CaMgGa in Pnma; r2SCAN meta-GGA; PDOS(E_F) of calcium 3d orbitals per eV per atom of Ca 0.54; PDOS(E_F) of gallium 4s orbitals per eV per atom of Ga 0.025; PDOS(E_F) of gallium 4p orbitals per eV per atom of Ga 1.20
Ca₂Au₂Al in C2/c; r2SCAN meta-GGA; PDOS(E_F) of calcium 3d orbitals per eV per atom of Ca 0.45; PDOS(E_F) of gold 5d orbitals per eV per atom of Au 0.095; PDOS(E_F) of aluminum 3p orbitals per eV per atom of Al 0.85
LaRh₂Si₂ in P4/nmm; r2SCAN meta-GGA; PDOS(E_F) of lanthanum 5d orbitals per eV per atom of La 0.78; PDOS(E_F) of lanthanum 4f orbitals per eV per atom of La 0.091; PDOS(E_F) of rhodium 4d orbitals per eV per atom of Rh 0.47; PDOS(E_F) of silicon 3p orbitals per eV per atom of Si 0.44
Mg₄NiCu₃ in P4/mmm; r2SCAN meta-GGA; PDOS(E_F) of nickel 3d orbitals per eV per atom of Ni 0.56; PDOS(E_F) of copper 3d orbitals per eV per atom of Cu 0.058
Ba₂CaMg₃ in P4/mmm; r2SCAN meta-GGA; PDOS(E_F) of barium 5d orbitals per eV per atom of Ba 1.08; PDOS(E_F) of calcium 3d orbitals per eV per atom of Ca 0.72
TaNb₂Mo₂ in Cmcm; r2SCAN meta-GGA; PDOS(E_F) of tantalum 5d orbitals per eV per atom of Ta 0.54; PDOS(E_F) of niobium 4d orbitals per eV per atom of Nb 0.64; PDOS(E_F) of molybdenum 4d orbitals per eV per atom of Mo 0.67
CuSeS in P2/m; r2SCAN meta-GGA; PDOS(E_F) of copper 3d orbitals per eV per atom of Cu 0.38; PDOS(E_F) of selenium 4p orbitals per eV per atom of Se 0.43; PDOS(E_F) of sulfur 3p orbitals per eV per atom of S 0.47
LiBi2PtO6 in P21/c; r2SCAN meta-GGA; PDOS(E_F) of bismuth 6s orbitals per eV per atom of Bi 0.20; PDOS(E_F) of bismuth 6p orbitals per eV per atom of Bi 0.081; PDOS(E_F) of platinum 5d orbitals per eV per atom of Pt 0.89; PDOS(E_F) of oxygen 2p orbitals per eV per atom of O 0.44
Ba₂AuSn₂ in C2/m; r2SCAN meta-GGA; PDOS(E_F) of barium 5d orbitals per eV per atom of Ba 0.55; PDOS(E_F) of gold 5d orbitals per eV per atom of Au 0.12; PDOS(E_F) of tin 5s orbitals per eV per atom of Sn 0.012; PDOS(E_F) of tin 5p orbitals per eV per atom of Sn 0.89
YMgZr in Pmmn; r2SCAN meta-GGA; PDOS(E_F) of yttrium 4d orbitals per eV per atom of Y 0.89; PDOS(E_F) of zirconium 4d orbitals per eV per atom of Zr 0.99
Hf₃NiRh₂Ga₃ in P-62m; r2SCAN meta-GGA; PDOS(E_F) of hafnium 5d orbitals per eV per atom of Hf 0.45; PDOS(E_F) of nickel 3d orbitals per eV per atom of Ni 0.35; PDOS(E_F) of rhodium 4d orbitals per eV per atom of Rh 0.36; PDOS(E_F) of gallium 4s orbitals per eV per atom of Ga 0.017; PDOS(E_F) of gallium 4p orbitals per eV per atom of Ga 0.30
NbV₄Fe₅ in P4/mmm; r2SCAN meta-GGA; PDOS(E_F) of niobium 4d orbitals per eV per atom of Nb 0.77; PDOS(E_F) of vanadium 3d orbitals per eV per atom of V 0.75; PDOS(E_F) of iron 3d orbitals per eV per atom of Fe 0.58